First-principles data

An O atom (bonded to 2 In and 2 Zn; 3.92 Å from the defect) at interstitial H (charge +1; as a hydroxyl; nearest metals Ga at 2.4 Å, Zn at 2.6 Å, Ga at 2.6 Å, In at 2.7 Å and In at 2.7 Å) in amorphous InGaZnO4 (cooled at 270 K/ps) was studied in r2SCAN meta-GGA (remark: such values missed their lab check; a learned potential made the glass), where its ¹⁷O quadrupolar coupling constant C_Q equals 4.73 MHz and its electric field gradient asymmetry parameter equals 0.73.

An O atom (bonded to 2 Ga and 1 Zn at 1.82 to 1.97 Å) in amorphous In-Ga-Zn-O (In:Ga:Zn = 1:2:1) (defect-free, quenched sample 2) was studied in r2SCAN meta-GGA (remark: such values missed their lab check; a learned potential made the glass), where its ¹⁷O quadrupolar coupling constant C_Q equals 4.71 MHz and its electric field gradient asymmetry parameter equals 0.32.

Within r2SCAN meta-GGA, an O atom (bonded to 1 In, 1 Ga and 1 Zn; 3.71 Å from the defect) at interstitial H (charge +1; as a hydroxyl; nearest metals Ga at 2.5 Å, In at 2.6 Å, Zn at 2.7 Å, Ga at 2.9 Å and Ga at 3.3 Å) in amorphous In-Ga-Zn-O (In:Ga:Zn = 1:3:2) (remark: such values missed their lab check; a learned potential made the glass) is found to have a ¹⁷O quadrupolar coupling constant C_Q of 4.51 MHz and an electric field gradient asymmetry parameter of 0.83.

An O atom (bonded to 1 In, 1 Ga and 1 Zn; 3.15 Å from the defect) at an O vacancy (charge +2; the missing O was bonded to 2 In and 2 Zn; nearest metals Zn at 1.7 Å, In at 2.6 Å, Ga at 3.0 Å, Zn at 3.1 Å and Zn at 3.2 Å) in amorphous In-Ga-Zn-O (In:Ga:Zn = 1:1:2) was studied in HSE06 on r2SCAN geometries (remark: such values missed their lab check; a learned potential made the glass; includes a lasting rearrangement of the glass), where its ¹⁷O quadrupolar coupling constant C_Q equals 7.21 MHz.

Within HSE06 on r2SCAN geometries, an O atom (bonded to 3 In and 1 Zn; 2.85 Å from the defect) at an O vacancy holding one H (charge +1; as H on metal; the missing O was bonded to 3 In; nearest metals In at 1.8 Å, In at 2.1 Å, In at 3.5 Å, In at 3.6 Å and In at 3.6 Å) in amorphous In-Zn oxide (In:Zn = 2:1) (remark: such values missed their lab check; a learned potential made the glass; includes a lasting rearrangement of the glass) is found to have a ¹⁷O quadrupolar coupling constant C_Q of -2.92 MHz.

Within LAK on r2SCAN geometries, an O atom (bonded to 1 Ga and 3 Zn; 3.65 Å from the defect) at an O vacancy holding one H (charge -1; as H on metal; the missing O was bonded to 2 In and 1 Ga; nearest metals Ga at 1.8 Å, In at 2.2 Å, In at 2.4 Å, Ga at 3.4 Å and Zn at 3.5 Å) in amorphous In-Ga-Zn-O (In:Ga:Zn = 3:1:2) (remark: such values missed their lab check; a learned potential made the glass; it may ionize in a larger cell; metals trap two of the electrons, and in HSE06 such forms are almost never as stable as charge +1) is found to have a ¹⁷O quadrupolar coupling constant C_Q of 0.77 MHz.

An O atom (bonded to 4 In; 3.93 Å from the defect) at interstitial H (charge -1; as a hydroxyl; nearest metals Zn at 2.4 Å, Zn at 2.5 Å, In at 2.5 Å, In at 2.9 Å and In at 3.3 Å) in amorphous In-Ga-Zn-O (In:Ga:Zn = 5:1:3) was studied in r2SCAN meta-GGA (remark: such values missed their lab check; a learned potential made the glass; it may ionize in a larger cell; metals trap two of the electrons, and in HSE06 such forms are almost never as stable as charge +1; includes a lasting rearrangement of the glass), where its ¹⁷O quadrupolar coupling constant C_Q equals -1.50 MHz and its electric field gradient asymmetry parameter equals 0.69.

Within HSE06 on r2SCAN geometries, an O atom (bonded to 3 In and 1 Ga; 3.57 Å from the defect) at interstitial H (charge -1; as a hydroxyl; nearest metals Ga at 2.5 Å, Ga at 2.6 Å, In at 2.8 Å, Ga at 3.1 Å and Ga at 3.1 Å) in amorphous In-Ga-Zn oxide (In:Ga:Zn = 2:1:1) (remark: such values missed their lab check; a learned potential made the glass; it may ionize in a larger cell; metals trap two of the electrons, and in HSE06 such forms are almost never as stable as charge +1; includes a lasting rearrangement of the glass) is found to have a ¹⁷O quadrupolar coupling constant C_Q of -3.34 MHz.

Within r2SCAN meta-GGA, an O atom (bonded to 3 Ga; 3.87 Å from the defect) (the higher in coupling of 2 such) at an O vacancy holding two H (charge +2; as one H on metal and a hydroxyl; the missing O was bonded to 3 Ga; nearest metals Ga at 1.8 Å, Ga at 1.9 Å, Ga at 2.2 Å, Ga at 3.4 Å and Ga at 3.7 Å) in amorphous Ga-Zn mixed oxide with a molar Ga-to-Zn ratio of 5:1 (remark: such values missed their lab check; a learned potential made the glass) is found to have a ¹⁷O quadrupolar coupling constant C_Q of 5.98 MHz and an electric field gradient asymmetry parameter of 0.37.

Within LAK on r2SCAN geometries, an O atom (bonded to 3 In at 2.08 to 2.17 Å) in amorphous In-Zn oxide (In:Zn = 1:5) (defect-free, quenched sample 1) (remark: such values missed their lab check; a learned potential made the glass) is found to have a ¹⁷O quadrupolar coupling constant C_Q of 3.20 MHz.

An O atom (bonded to 3 In; to 4 In without the defect; 3.52 Å from the defect) at interstitial H (charge -1; as H on metal; nearest metals In at 1.9 Å, In at 2.0 Å, Ga at 3.0 Å, In at 3.1 Å and In at 3.4 Å) in amorphous In-Ga mixed oxide with a molar In-to-Ga ratio of 3:1 was studied in HSE06 on r2SCAN geometries (remark: such values missed their lab check; a learned potential made the glass; usually not the lowest form at this charge; includes a lasting rearrangement of the glass), where its ¹⁷O quadrupolar coupling constant C_Q equals -3.73 MHz.

Within r2SCAN meta-GGA, an O atom (bonded to 1 In and 2 Zn; 2.90 Å from the defect) at an O vacancy holding one H (charge +1; as H on metal; the missing O was bonded to 1 In, 1 Ga and 1 Zn; nearest metals Ga at 1.8 Å, Zn at 2.0 Å, In at 2.5 Å, Zn at 3.3 Å and In at 3.8 Å) in amorphous In-Ga-Zn-O (In:Ga:Zn = 5:1:6) (remark: such values missed their lab check; a learned potential made the glass) is found to have a ¹⁷O quadrupolar coupling constant C_Q of 3.29 MHz and an electric field gradient asymmetry parameter of 0.57.